Simulation summary

Q: What does r2SCAN + one-dimensional multiphonon theory with HSE06 coupling give for the W(Hf)–H(i) center in monoclinic HfO2 (space group P21/c, #14) (spin state with total moment 1 μB for defect charge -2 and 0 μB for defect charge -3) (remark: such values missed their lab check badly, and real capture can be far faster)?
A: The direct MPE electron capture cross section at 300 K (initial charge -2) is 3.8e-20 cm².